Computed values

Within r2SCAN, rock-salt CaS (space group Fm-3m) is found to have a density of 2.59 g cm⁻³ and a cohesive energy (E_coh) of 4.98 eV per atom. Experiment gives it a density of 2.58 g/cm³ (oldhamite, 298 K) and a cohesive energy of 222 kcal/mol.
orthorhombic RhPtSb2 (space group Pmma) was studied in OFR2, where its density equals 11.41 g cm⁻³ and its DOS at the Fermi level equals 0.47 per eV per atom.